According to harmonic transition-state theory on r2SCAN+rVV10//rev-vdW-DF2, the reaction SiHOH* → OH* + SiH* on Si-terminated tetragonal MoSi2(112) (remark: the same calculation in rev-vdW-DF2 missed its lab check on barriers; the surface itself rearranges) has a log10 of the backward rate constant in s⁻¹ (300 °C, per site at unit coverages) of 4.9.
At the ωB97M-V//r2SCAN+rVV10 level, GeH4 adsorbed on Si(100) (2×1) reconstructed surface with every dimer atom capped by one H (lateral cell area: 1.18 nm²) (remark: not checked against measurements) shows a molecular adsorption energy (negative if bound) of -0.26 eV.
According to r2SCAN+rVV10 + transition-state theory with a kT/h prefactor, an unsaturated Si bond with three Si back-bonds near the SiO2/Si0.75Ge0.25(001) interface, Si0.75Ge0.25 being strained to Si (0.8 Å into the Si0.75Ge0.25 from interface 2, total charge 0, reaction: Si• + HF → Si-F + H) (remark: one path at one site in one model; the released atom ends up bonded, not free; not checked against measurements) has a log10 of the zero-point-corrected forward rate per second (at 125 °C) of 2.1 and a log10 of the zero-point-corrected forward rate per second (at 400 °C) of 6.7.
According to collision theory for hard spheres 5 Å across, the gas-phase reaction Ru(C6H6) + Si(OH)3(Si(OH)3) → Ru(Si(OH)3)2(C6H6) (second reactant: a molecular model of an oxygen vacancy, which is an Si-Si bond; surface modeled: silica) (remark: not checked against measurements; no saddle was found, and the real rate may be far lower; needs a change of spin, so may be far slower) has a log10 of an upper bound on the rate constant in cm³ molecule⁻¹ s⁻¹ (100 °C, triplet path, high-pressure limit) of -9.6, a log10 of an upper bound on the rate constant in cm³ molecule⁻¹ s⁻¹ (200 °C, triplet path, high-pressure limit) of -9.6, a log10 of an upper bound on the rate constant in cm³ molecule⁻¹ s⁻¹ (300 °C, triplet path, high-pressure limit) of -9.5 and a log10 of an upper bound on the rate constant in cm³ molecule⁻¹ s⁻¹ (400 °C, triplet path, high-pressure limit) of -9.5.
According to r2SCAN+rVV10, an Pd atom adsorbed on free-standing graphene containing a divacancy with 4 O-for-C substitutions around its edge (transition state for permeation through the layer) has a distance from the sheet's mid-plane of 1.98 Å, a Bader charge of Pd of 0.46 e, a Hirshfeld moment of Pd of 0.00 μB, a net spin moment of 0 μB, a shortest Pd-C distance of 1.90 Å and a shortest Pd-O distance of 1.96 Å.
According to transition-state theory on r2SCAN+rVV10, the reaction PH3(g) → PH2* + H* (dissociative adsorption; PH2 goes to the Ga atom and H to the P atom) at two bonded surface atoms (bare Ga and bare P) on bare GaP(110) (periodic cell with a 1.25 nm² cross section) (remark: this method missed its lab check on barriers) has a log10 of the rate of crossing the barrier in s⁻¹ (from the gas at 1 Torr, per free site, 400 °C) of -0.4, a log10 of the rate of crossing the barrier in s⁻¹ (from the gas at 1 Torr, per free site, 550 °C) of 0.2, a log10 of the rate of crossing the barrier in s⁻¹ (from the gas at 1 Torr, per free site, 700 °C) of 0.6, a log10 of the rate constant of crossing the barrier in s⁻¹ (from the adsorbed state, 400 °C) of 3.8, a log10 of the rate constant of crossing the barrier in s⁻¹ (from the adsorbed state, 550 °C) of 5.4 and a log10 of the rate constant of crossing the barrier in s⁻¹ (from the adsorbed state, 700 °C) of 6.6.
At the DD-RSH-CAM level, substitutional P on the Mo site in 2H-MoTe2 [P63/mmc, no. 194] shows a distance from the P atom to its nearest neighbour, Te (charge +1) of 2.61 Å, a displacement of the P atom from the lattice site (charge +1) of 1.10 Å, a distance from the P atom to its nearest neighbour, Te (charge 0) of 2.61 Å, a displacement of the P atom from the lattice site (charge 0) of 1.07 Å, a distance from the P atom to its nearest neighbour, Te (charge -1) of 2.60 Å and a displacement of the P atom from the lattice site (charge -1) of 1.04 Å.
At the HSE06 on r2SCAN geometries level, a Ga atom (bonded to 5 O at 1.87 to 1.96 Å) (the lower in coupling of 2 such) in a-Ga2O3 (quenched sample no. 3, free of defects) (remark: such values missed their lab check; a learned potential made the glass) shows a quadrupole coupling C_Q of ⁷¹Ga of -12.1 MHz.
According to r2SCAN+rVV10, Co(0001) with adsorbed Br2 and no other surface species or termination layer (coverage 1.19 per nm², reacted: split into 2 × Br (on Co), 1 Br-Br bond opened) has a nonlocal dispersion term of the adsorption energy of -0.41 eV.
According to HSE06 on r2SCAN geometries, an O atom (bonded to 3 In and 1 Zn; 2.62 Å from the defect) at interstitial H (charge -1; as H on metal; nearest metals In at 1.8 Å, Zn at 1.9 Å, In at 2.5 Å, In at 2.8 Å and Zn at 2.8 Å) in amorphous indium zinc oxide with an atomic In:Zn ratio of 1:1 (remark: such values missed their lab check; a learned potential made the glass; usually not the lowest form at this charge) has a quadrupole coupling C_Q of ¹⁷O of 2.52 MHz.
According to r2SCAN+rVV10, (0001)-oriented AlN with NH2 (θ = 0.75) and NH3 (θ = 0.25) on separate top Al atoms, after F-for-NH2 substitution at an areal density of 9.0 × 10¹⁴ cm⁻² (lateral cell area of 1.00 nm²) (remark: the polar slab has an unscreened field) has a mean Bader charge before the modification (surface Al bonded to 1 F of the added atoms) of 2.50 e, a mean Bader charge after the modification (surface Al bonded to 1 F of the added atoms) of 2.53 e, a mean length of the intact back bonds to N before the modification (surface Al bonded to 1 F of the added atoms) of 1.898 Å and a mean length of the intact back bonds to N after the modification (surface Al bonded to 1 F of the added atoms) of 1.893 Å.
At the r2SCAN+rVV10//rev-vdW-DF2 level, MoCl4 on β-Mo2N(001) with both Mo and N atoms in the terminating layer (remark: the same calculation in rev-vdW-DF2 missed its lab check; may include the slab's own magnetism) shows an adsorption energy (negative if bound) of -6.46 eV and a formation energy (against Mo(s), HCl(g) and H2(g)) of -7.29 eV.
At the r2SCAN+rVV10 level, Ta_4 on single-layer WS2 (remark: this method missed its lab check; reactions weren't searched for, so a lower one may exist) shows an energy of a form that breaks surface bonds, relative to the lowest intact form of -4.17 eV.
According to HSE06-D3//r2SCAN+rVV10, dicobalt hexacarbonyl tert-butylacetylene adsorbed on bare monoclinic HfO2(-111) (coverage 0.76 per nm², reacted: 3 of its O on 1 Hf, 1 of its Co on 1 O, rearranged, and in the adsorbate 1 Co-C bond opened and 1 C-C and 2 Co-C bonds formed) (remark: not checked against measurements; other products may be lower) has a reactive adsorption energy from the gas (negative if exothermic) of -2.54 eV.
At the r2SCAN+rVV10 level, AlMe3 adsorbed on amorphous SiO2 with 4.1 OH per nm² (coverage 0.69 per nm², intact) (remark: this method missed its lab check; one small patch, and a learned potential made the glass; counts from the monomer, though the vapour can be largely dimers; the surface is metastable, as it has a lower form; at best metastable, as a reacted form is lower in r2SCAN+rVV10) shows an adsorption energy (negative if bound) of -1.15 eV.
According to ωB97X-D3(BJ), gas-phase silyl group transfer between SiH3N(CH3)2 and SiHCl3 producing CH3N(CH3)SiH2SiCl3 and H2 has a Si-Si distance (new bond in the first product) of 2.33 Å, a Si-Si Mayer bond order (new bond in the first product) of 0.90, a Hirshfeld charge on the Si at the reaction site in the first product of 0.28 e, a H-H distance (new bond in the second product) of 0.76 Å and a H-H Mayer bond order (new bond in the second product) of 1.00.